Calculated properties

According to r²SCAN+rVV10, CsCo<sub>2</sub>NbO<sub>6</sub> (space group C2/m, monoclinic) has a formation energy per atom of -1.98 eV/atom.
At the r²SCAN+D4 level, IrMo<sub>2</sub>Te<sub>4</sub>I<sub>3</sub> (space group P312, trigonal) shows a net magnetization of 0.00 Bohr magnetons per atom.